## a free-standing (001) film of 6 cation layers cut from polar orthorhombic (Pca21) ZrO2, polar axis c, 1×2 cell, with 2 × (OH⁻ added on the positive face and H⁺ added on the negative face), doped with 1 Y for Zr and 1 interstitial H per 53 Å² cell, dopants in the outermost cation layer at the polarization's positive face
r2SCAN on r2SCAN+rVV10 geometries results
remark: the same calculation in r2SCAN+rVV10 missed its lab check; includes a lasting rearrangement of the host
ΔE_seg of Y from the middle of the slab (favorable if < 0): -0.955 eV per Y

## monoclinic HfO2 in P21/c, Ti on Hf's site next to interstitial Li, net spin 1 μB at charge 0 and 2 μB at charge -1
HSE06 results
remark: the host also self-traps holes; such values missed their lab check
FWHM at 0 K of the luminescence from hole capture by a centre of charge -1: 0.54 eV

## P-site-doped GaP (F-43m) with 3.9×10²⁰ Te atoms per cm³ (1.56% of that sublattice), neutral dopants in a periodic supercell, undoped r2SCAN lattice parameters, without SOC
TASK on r2SCAN geometries results
remark: not checked against measurements
number of conduction-band electrons per donor: 1

## AlN, substitutional Zr on the Al site paired with the Al vacancy, charge +1, spin 3/2, about Cs symmetry, nucleus: N with 3 Al at 1.89 to 1.94 Å and 1 Zr at 2.93 Å, 3.55 Å from the atom with the most spin
r2SCAN on HSE06 geometries results
remark: the ground state is unsure
e²Qq/h (¹⁴N): 4.91 MHz
atomic spin population (Voronoi partitioning): 0.773 electrons

## amorphous multicomponent oxide with In, Ga and Zn cations in a mole ratio of 3:1:1, O atom (bonded to 2 In, 1 Ga and 1 Zn; 3.94 Å from the defect) at interstitial H (charge -1; as a hydroxyl; nearest metals Ga at 2.4 Å, Zn at 2.5 Å, In at 2.6 Å, In at 2.8 Å and In at 2.9 Å)
HSE06 on r2SCAN geometries results
remark: such values missed their lab check; a learned potential made the glass; it may ionize in a larger cell; metals trap two of the electrons, and in HSE06 such forms are almost never as stable as charge +1; includes a lasting rearrangement of the glass; the sign means little, as η is near 1
oxygen-17 quadrupolar coupling C_Q: 2.45 MHz

## gaseous Hf(NHMe)(NMe2)3, name: tris(dimethylamido)(methylamido)hafnium
binary-encounter-Bethe (BEB) theory on Hartree-Fock orbitals with an ωB97M-V threshold results
remark: not checked against measurements
maximum total EI cross section: 32.8 Å²
electron impact energy at maximum σ_ion: 76 eV

## bare Mo(110), band of the bend of CH bonded to two C and Mo (mixed with the C-C stretch of CH bonded to two C and Mo; bend of CH bonded to two C and two Mo; the highest in wavenumber of 3 such; one mode per cell) at the reacting site after the step C5H5* → C5H4* + H* (earlier: Cp is adsorbed alone), 1.1 nm² cell
r2SCAN+rVV10 results
remark: such values missed their lab check in r2SCAN+rVV10; the product may have lower forms
ω_harm: 1387 1/cm
ω_harm (D in place of H): 1305 1/cm

## O-site N in amorphous Ga-Zn mixed oxide ([Ga]:[Zn] = 5:1)
HSE06 results
remark: a learned potential made the glass; not checked against measurements, and a related check on crystals missed
site-to-site standard deviation of the oxygen vacancy filling energy (from ½N₂, charge 0 → -1, E_F at the conduction band minimum): 0.42 eV

## alpha-quartz SiO2 in P3221, S on O's site next to interstitial Li, net spin 1 μB at charge 0 and 0 μB at charge -1
HISS + one-dimensional multiphonon theory with HSE06 coupling results
remark: one charge is never the lowest (negative U); depends on where the coupling is taken; such values missed their lab check badly, and real capture can be far faster
σ_n (direct multiphonon, 300 K, q = 0): 1.1e-15 cm²

## Rh in Fm3̄m, no. 225, random substitution of rhodium by iridium, concentration of 25.0 per 100 host sites
r2SCAN on PBEsol geometries results
g(E_F), electronic density of states per atom at the Fermi level: 1.1 states/(eV atom)

## monoclinic HfO2(001) on amorphous SiO2, Hf atom (bonded to 8 O at 2.05 to 2.60 Å; 3.3 Å from the defect's centre; 1.4 Å into the monoclinic HfO2 from the interface) at an O vacancy with added N (charge +2; spin moment 1 μB; 0.3 Å into the amorphous SiO2 from the interface) in a stack
HSE06 results
remark: one small model of the interface; includes a wider rearrangement of the stack; atoms move off their sites
q_Hf (IAO, ground state): 1.59 e

## a C vacancy near the interface of SiO2 on the polar faces of 4H-SiC (model 3), 3.2 Å into the 4H-SiC from interface 2, the C face, (000-1), of 4H-SiC against SiO2, at a site bonded to 4 Si
HSE06 results
remark: one site in one model; includes a wider rearrangement of the stack; the carrier is trapped on other atoms nearby; involves a charge that breaks a bond of the interface's own; this method missed its lab check; includes rebonding
mass-weighted atomic displacement on charge capture or emission, ΔQ (0/-2): 9.6 amu^½ Å